First-principles data

HSE predicts that a dangling bond on an As atom bonded to three Ga, near the HfO₂–GaAs(110) interface (1.2 Å into the GaAs from interface 2, the lower (110) face of GaAs against HfO2, total charge +1, reaction: As-H + H in a bond of the channel → bare As + H2) (remark: one path at one site in one model; the bonds that change differ from those named; the H2 is bound to the site; a doubtful saddle; no saddle lies above both ends; a lower spin state wasn't relaxed; not checked against measurements) has a transition state (TS) energy with the zero set at the non-interacting neutral dangling bond, gas-phase H₂ and GaAs valence-band-edge hole of 0.77 eV.